{"compound": "CsAuCdSe2", "space_group": "C2/m", "method": "DD-RSH-CAM", "calculated width of the largest electronic gap close to EF [eV]": 3.277, "calculated energy of the lowest unoccupied state relative to the highest occupied state [eV]": 3.277}
{"compound": "(010) ordered CdSe₀.₆Te₀.₄ surface", "space_group": "R3m", "system": "6.6 Å film", "method": "HSE06", "⟨dNN⟩ [angstrom]": 2.646, "separation of the film's two opposite outermost atomic planes [angstrom]": 5.056, "minimum interatomic distance [angstrom]": 2.584}
{"compound": "Ba₃Ge₂Si₂", "space_group": "Immm", "system": "Si-site Ga (Ga_Si), 1 in 10", "method": "PBEsol", "substitution energy E_sub [eV]": -0.26}
{"compound": "Sr₂Ni₃", "space_group": "P3̄m1", "method": "PBEsol", "density of states within about 0.2 eV of the Fermi energy [states/eV per atom]": 0.865}
{"compound": "SiO₂", "space_group": "P1̄", "system": "Si-site Pt (Pt_Si) (site 1 of 2), 1 in 12", "method": "HSE06", "calculated width of the largest electronic gap close to EF [eV]": 2.200, "calculated energy of the lowest unoccupied state relative to the highest occupied state [eV]": 1.894, "total magnetic moment per cell [Bohr magnetons]": 2, "maximum local spin moment [Bohr magnetons]": 0.977, "expt.": "undoped SiO2 (amorphous, fused silica): band gap 8.9 eV"}
{"compound": "(100) ordered In₀.₈Al₀.₂P₀.₈As₀.₂ surface", "space_group": "I4̄m2", "system": "6.2 Å film", "method": "r²SCAN", "ionization energy [eV]": 5.28}
{"compound": "La4AsTe3", "space_group": "Cmmm", "system": "Br substituting for Te (site 2 of 2), 1 in 12", "method": "LDA", "density of states within about 0.4 eV of the Fermi energy [states/eV per atom]": 0.490}
{"compound": "(100) NaAcPb₂S₄ surface", "space_group": "I4/mmm", "system": "11.8 Å film", "method": "HSE06", "surface formation energy [J m⁻²]": 0.27}
{"compound": "Hf₂VS₄Te₂", "space_group": "C2/m", "method": "rev-vdW-DF2", "density of states within about 0.4 eV of the Fermi energy [states/eV per atom]": 0.475, "spin polarisation in the vicinity of the Fermi level [%]": 57.85, "maximum local spin moment [Bohr magnetons]": 1.350}
{"compound": "ScNi₆Ge₄", "space_group": "P6̄m2", "system": "Ge-site In (In_Ge) (9-fold site), 1 in 12", "method": "HISS", "remark": "doubtful: the average over energy may be far from the value at the Fermi level itself, and can even change the other way", "density of states within about 0.4 eV of the Fermi energy [states/eV per atom]": 0.330}
{"compound": "Fe₁₀Si", "system": "(100) slab, about 10 Å thick, with Ni for the outermost Fe", "method": "optPBE-vdW", "work function [eV]": 4.65}
{"compound": "γ-Sr₂GeSe₄", "system": "Se-site Bi (Bi_Se) (3-fold site), 1 in 16", "method": "vdW-DF2", "total magnetic moment per cell [Bohr magnetons]": 1, "maximum local spin moment [Bohr magnetons]": 0.589}